Computed values

Crystal, Space group, Theory, Average QTAIM charge of Cs [e], Average QTAIM charge of Ce [e], Average QTAIM charge of Th [e], Average QTAIM charge of Te [e]
Ce₃Cs₃Te₈Th, #166, r2SCAN+rVV10, 0.78, 1.72, 2.07, -1.20